Calculated properties

According to DFT-r2SCAN, tetragonal Al<sub>4</sub>CuRu in I422 has a resistivity times mean free path, ρλ (along c) of 16.47 10⁻¹⁶ Ω m².